Calculated properties

[DD-r2SCAN] monoclinic HfO₂, Tc dopant on a Hf site, total spin moment of 1 μB in the -4 charge state and 0 μB in the -5 charge state (remark: one charge is never the lowest (negative U)): charge-state transition level (4−/5−) referenced to the VBM = 5.66 eV, charge-state transition level (4−/5−) under the CBM = 0.92 eV
[r2SCAN+rVV10] one silver atom on an unsupported, defect-free monolayer of 1T-SnS₂, at its adsorption site (remark: the spin state depends on the k-mesh): atomic moment of silver by Hirshfeld analysis = 0.05 Bohr magnetons, total magnetic moment = 1 Bohr magnetons